Compound  Space group  Functional  Density [g/cm³]  Cohesive energy [eV/atom]
Y<sub>2</sub>IrO<sub>6</sub>  P2<sub>1</sub>/c  r²SCAN  6.60  6.07